We ran PBEsol on HSE06 geometries on an N vacancy (charge 0; spin moment 1 μB; 5.1 Å into the amorphous Si3N4 from the interface at the Ga face (0001) of GaN; nearest its centre are Si at 1.4 Å, Si at 2.0 Å and N at 2.7 Å) in a stack of Si3N4 on polar GaN surfaces (remark: atoms' shifts narrowly missed their lab check; one small model of the interface; includes a wider rearrangement of the stack; atoms move off their sites; a lower structure may be missing) and found that its initial-state N 1s binding-energy shift caused by the defect (one atom 3.2 Å from the defect's centre, the higher in value of 2 sorts there) is -0.18 eV, its initial-state Si 2p binding-energy shift caused by the defect (one atom 3.4 Å from the defect's centre, the lower in value of 2 sorts there) is -0.57 eV and its initial-state Si 2p binding-energy shift caused by the defect (one atom 3.4 Å from the defect's centre, the higher in value of 2 sorts there) is 0.08 eV.

When interstitial H (charge +1; 0.1 Å into the amorphous SiO2 from the interface at the C face (000-1) of 4H-SiC; nearest its centre are H at 0.0 Å, N at 1.0 Å and O at 2.3 Å) in a stack of SiO2/4H-SiC structure (polar faces) after nitridation is calculated with PBEsol on HSE06 geometries (remark: atoms' shifts narrowly missed their lab check; one small model of the interface), the initial-state N 1s binding-energy shift caused by the defect (one atom 1.0 Å from the defect's centre) is 2.29 eV, the initial-state O 1s binding-energy shift caused by the defect (one atom 2.3 Å from the defect's centre) is 0.73 eV, the initial-state Si 2p binding-energy shift caused by the defect (mean over 2 atoms 2.4 Å from the defect's centre) is 0.78 eV, the initial-state Si 2p binding-energy shift caused by the defect (one atom 2.5 Å from the defect's centre) is 0.82 eV, the initial-state O 1s binding-energy shift caused by the defect (one atom 2.6 Å from the defect's centre) is 0.62 eV and the initial-state Si 2p binding-energy shift caused by the defect (one atom 2.9 Å from the defect's centre) is 0.47 eV.